Calculated properties

formula & system & method & remark & energy relative to Ab Bc stacking [meV per unit cell] \\
\hline
parallel bilayer of BN midway between Ab Bc and Ab Ca stacking & +2% equibiaxial strain, bottom-up stacking notation, uppercase anions & HSE06-D3(BJ) on r2SCAN+rVV10 geometries & not checked against measurements; sensitive to the layer spacing, which this method didn't relax & 3.87 \\